Computed values

Rb3Sc2AlSb3H3 in R3, rhombohedral was studied in r2SCAN0, where its formation energy referenced to the P3m1 phases of RbScSbH and RbAlSbH equals 17.47 meV atom⁻¹.